glassy InGaZnO4, In atom (with a share of the trapped electrons; neighbours O at 2.10, 2.11, 2.23 and 2.36 Å; nearest metal In at 2.70 Å; 1.76 Å from the defect) at an O vacancy (charge 0; the missing O was bonded to 2 In and 1 Zn; nearest metals In at 1.8 Å, In at 1.8 Å, Zn at 2.9 Å, Zn at 3.4 Å and Ga at 3.6 Å)
functional: r2SCAN
remark: not checked against measurements; a learned potential made the glass; with the core hole its sign may differ
In 1s BE shift (initial state only) vs. mean In BE of the defect-free film: -0.11 eV
ΔEB(In 1s, initial state) with respect to the same site in the defect-free cell: 0.32 eV

amorphous In-Ga-Zn oxide (In:Ga:Zn = 3:1:1), In atom (bonded to 5 O; 3.83 Å from the defect) at interstitial H (charge -1; as H on metal; nearest metals In at 1.8 Å, In at 2.2 Å, Ga at 2.6 Å, In at 2.8 Å and In at 3.4 Å)
functional: r2SCAN
remark: not checked against measurements; a learned potential made the glass; usually not the lowest form at this charge; includes a lasting rearrangement of the glass; without the cell's charged background, about 0.2 eV higher per unit of positive charge; with the core hole its sign may differ
In 1s BE shift (initial state only) vs. mean In BE of the defect-free film: -0.13 eV
ΔEB(In 1s, initial state) with respect to the same site in the defect-free cell: 0.05 eV

amorphous In-Zn oxide (In:Zn = 1:1), In atom (bonded to 4 O and 1 H; to 5 O without the defect; 1.90 Å from the defect) at an O vacancy holding one H (charge +1; as H on metal; the missing O was bonded to 1 In and 3 Zn; nearest metals Zn at 1.9 Å, In at 1.9 Å, Zn at 2.1 Å, Zn at 2.6 Å and Zn at 3.3 Å)
functional: r2SCAN
remark: not checked against measurements; a learned potential made the glass; without the cell's charged background, about 0.2 eV higher per unit of positive charge; with the core hole its sign may differ
In 1s BE shift (initial state only) vs. mean In BE of the defect-free film: 0.75 eV
ΔEB(In 1s, initial state) with respect to the same site in the defect-free cell: 0.60 eV

amorphous In-Ga-Zn oxide (In:Ga:Zn = 1:2:1), In atom (with a share of the trapped electrons; neighbours O at 2.12, 2.12, 2.17 and 2.31 Å; nearest metal Ga at 2.56 Å; 1.72 Å from the defect) at an O vacancy (charge 0; the missing O was bonded to 1 In, 2 Ga and 1 Zn; nearest metals Ga at 1.6 Å, In at 1.7 Å, Ga at 2.1 Å, Zn at 2.5 Å and Zn at 3.6 Å)
functional: r2SCAN
remark: not checked against measurements; a learned potential made the glass; with the core hole its sign may differ
In 1s BE shift (initial state only) vs. mean In BE of the defect-free film: -0.25 eV
ΔEB(In 1s, initial state) with respect to the same site in the defect-free cell: 0.14 eV

amorphous InGaO_x (In/Ga = 1/1), In atom (bonded to 5 O; to 6 O without the defect; 3.95 Å from the defect) at interstitial H (charge -1; as a hydroxyl; nearest metals Ga at 2.4 Å, Ga at 2.4 Å, Ga at 2.6 Å, In at 2.9 Å and In at 3.1 Å)
functional: r2SCAN
remark: not checked against measurements; a learned potential made the glass; it may ionize in a larger cell; metals trap two of the electrons, and in HSE06 such forms are almost never as stable as charge +1; includes a lasting rearrangement of the glass; without the cell's charged background, about 0.2 eV higher per unit of positive charge; with the core hole its sign may differ
In 1s BE shift (initial state only) vs. mean In BE of the defect-free film: 0.13 eV
ΔEB(In 1s, initial state) with respect to the same site in the defect-free cell: -0.09 eV

amorphous oxide with a metal composition of In:Ga:Zn = 3:1:2, In atom (bonded to 6 O; 3.45 Å from the defect) at interstitial H (charge +1; as a hydroxyl; nearest metals In at 2.4 Å, In at 2.6 Å, In at 2.8 Å, In at 2.9 Å and In at 3.4 Å)
functional: r2SCAN
remark: not checked against measurements; a learned potential made the glass; without the cell's charged background, about 0.2 eV higher per unit of positive charge; with the core hole its sign may differ
In 1s BE shift (initial state only) vs. mean In BE of the defect-free film: 0.02 eV
ΔEB(In 1s, initial state) with respect to the same site in the defect-free cell: -0.04 eV

amorphous oxide with a metal composition of In:Ga:Zn = 1:4:1, In atom (neighbours O at 2.01, 2.11, 2.11, 2.14 and 2.24 Å; nearest metal Zn at 3.17 Å; 2.41 Å from the defect) at interstitial H (charge +1; as a hydroxyl; nearest metals In at 2.4 Å, Ga at 2.5 Å, Ga at 2.6 Å, Ga at 2.8 Å and Ga at 3.0 Å)
functional: r2SCAN
remark: not checked against measurements; a learned potential made the glass; without the cell's charged background, about 0.2 eV higher per unit of positive charge; with the core hole its sign may differ
In 1s BE shift (initial state only) vs. mean In BE of the defect-free film: 0.21 eV
ΔEB(In 1s, initial state) with respect to the same site in the defect-free cell: 0.52 eV

amorphous In2O3, In atom (bonded to 4 O; 3.84 Å from the defect) at an O vacancy (charge +2; the missing O was bonded to 3 In; nearest metals In at 2.4 Å, In at 2.6 Å, In at 2.8 Å, In at 3.8 Å and In at 3.9 Å)
functional: r2SCAN
remark: not checked against measurements; a learned potential made the glass; without the cell's charged background, about 0.2 eV higher per unit of positive charge; with the core hole its sign may differ
In 1s BE shift (initial state only) vs. mean In BE of the defect-free film: 0.30 eV
ΔEB(In 1s, initial state) with respect to the same site in the defect-free cell: -0.03 eV

amorphous oxide with a metal composition of In:Ga:Zn = 10:1:1, In atom (neighbours O at 2.02, 2.03 and 2.06 Å; H at 1.79 Å; nearest metal Ga at 3.37 Å; 1.79 Å from the defect) at an O vacancy holding one H (charge +1; as H on metal; the missing O was bonded to 3 In; nearest metals In at 1.8 Å, In at 2.2 Å, In at 2.3 Å, In at 3.2 Å and In at 3.6 Å)
functional: r2SCAN
remark: not checked against measurements; a learned potential made the glass; without the cell's charged background, about 0.2 eV higher per unit of positive charge; with the core hole its sign may differ
In 1s BE shift (initial state only) vs. mean In BE of the defect-free film: 0.72 eV
ΔEB(In 1s, initial state) with respect to the same site in the defect-free cell: 0.62 eV

amorphous InZnO_x (In/Zn = 5/1), In atom (bonded to 6 O; 3.65 Å from the defect) at an O vacancy holding two H (charge 0; as two H on metals; the missing O was bonded to 3 In; nearest metals In at 2.0 Å, In at 2.1 Å, In at 2.3 Å, In at 2.8 Å and In at 3.3 Å)
functional: r2SCAN
remark: not checked against measurements; a learned potential made the glass; with the core hole its sign may differ
In 1s BE shift (initial state only) vs. mean In BE of the defect-free film: -0.36 eV
ΔEB(In 1s, initial state) with respect to the same site in the defect-free cell: 0.01 eV

amorphous oxide with a metal composition of In:Ga:Zn = 2:1:2, In atom (bonded to 4 O; 3.46 Å from the defect) at an O vacancy holding one H (charge +1; as H on metal; the missing O was bonded to 1 In, 1 Ga and 1 Zn; nearest metals Ga at 1.8 Å, Zn at 1.9 Å, In at 2.2 Å, In at 3.5 Å and Ga at 3.5 Å)
functional: r2SCAN
remark: not checked against measurements; a learned potential made the glass; without the cell's charged background, about 0.2 eV higher per unit of positive charge; with the core hole its sign may differ
In 1s BE shift (initial state only) vs. mean In BE of the defect-free film: 0.00 eV
ΔEB(In 1s, initial state) with respect to the same site in the defect-free cell: 0.07 eV

amorphous oxide with a metal composition of In:Ga:Zn = 4:1:1, In atom (bonded to 5 O and 2 H; to 6 O without the defect; 2.17 Å from the defect) at an O vacancy holding two H (charge 0; as two H on metals; the missing O was bonded to 3 In and 1 Ga; nearest metals In at 2.2 Å, In at 2.2 Å, In at 2.2 Å, Ga at 2.3 Å and In at 3.1 Å)
functional: r2SCAN
remark: not checked against measurements; a learned potential made the glass; with the core hole its sign may differ
In 1s BE shift (initial state only) vs. mean In BE of the defect-free film: 0.32 eV
ΔEB(In 1s, initial state) with respect to the same site in the defect-free cell: 0.49 eV

amorphous InGaO_x (In/Ga = 3/1), In atom (bonded to 6 O; 2.78 Å from the defect) at an O vacancy holding two H (charge +2; as one H on metal and a hydroxyl; the missing O was bonded to 2 In and 2 Ga; nearest metals Ga at 2.0 Å, In at 2.2 Å, Ga at 2.2 Å, In at 2.7 Å and Ga at 3.4 Å)
functional: r2SCAN
remark: not checked against measurements; a learned potential made the glass; without the cell's charged background, about 0.2 eV higher per unit of positive charge; with the core hole its sign may differ
In 1s BE shift (initial state only) vs. mean In BE of the defect-free film: 0.10 eV
ΔEB(In 1s, initial state) with respect to the same site in the defect-free cell: 0.40 eV

amorphous oxide with a metal composition of In:Ga:Zn = 5:1:3, In atom (bonded to 5 O; 3.59 Å from the defect) at an O vacancy holding two H (charge +2; as one H on metal and a hydroxyl; the missing O was bonded to 3 In and 1 Zn; nearest metals In at 2.0 Å, In at 2.5 Å, In at 2.6 Å, Zn at 2.6 Å and In at 3.6 Å)
functional: r2SCAN
remark: not checked against measurements; a learned potential made the glass; without the cell's charged background, about 0.2 eV higher per unit of positive charge; with the core hole its sign may differ
In 1s BE shift (initial state only) vs. mean In BE of the defect-free film: -0.17 eV
ΔEB(In 1s, initial state) with respect to the same site in the defect-free cell: 0.14 eV

amorphous InGaO_x (In/Ga = 2/1), In atom (bonded to 6 O; 2.38 Å from the defect) at interstitial H (charge -1; as a hydroxyl; nearest metals In at 2.4 Å, In at 2.6 Å, In at 2.7 Å, In at 2.8 Å and Ga at 3.1 Å)
functional: r2SCAN
remark: not checked against measurements; a learned potential made the glass; metals trap two of the electrons, and in HSE06 such forms are almost never as stable as charge +1; without the cell's charged background, about 0.2 eV higher per unit of positive charge; with the core hole its sign may differ
In 1s BE shift (initial state only) vs. mean In BE of the defect-free film: 0.63 eV
ΔEB(In 1s, initial state) with respect to the same site in the defect-free cell: 0.48 eV

amorphous InZnO_x (In/Zn = 1/3), In atom (bonded to 5 O; to 6 O without the defect; 2.69 Å from the defect) at an O vacancy (charge 0; the missing O was bonded to 2 In and 2 Zn; nearest metals In at 1.4 Å, Zn at 2.1 Å, In at 2.7 Å, Zn at 3.2 Å and Zn at 3.3 Å)
functional: r2SCAN
remark: not checked against measurements; a learned potential made the glass; includes a lasting rearrangement of the glass; with the core hole its sign may differ
In 1s BE shift (initial state only) vs. mean In BE of the defect-free film: 0.34 eV
ΔEB(In 1s, initial state) with respect to the same site in the defect-free cell: 0.24 eV